First-principles data

With HSE06+D3, we obtain for RbYTe2O6 (Pnma, No. 62) a calculated band gap of 4.13 eV. Calculations on hexagonal AlCe3 with B3LYP yield a magnetic moment of 0.98 μB/atom. With rVV10, we obtain for chalcopyrite-type SnZnP2 an elastic constant C33 of 99.1 GPa, an elastic constant C44 of 49.5 GPa and an elastic constant C66 of 49.5 GPa. Calculations on IrSe2 (Pnma, No. 62) with r2SCAN+rVV10 yield a formation energy of -0.41 eV/atom.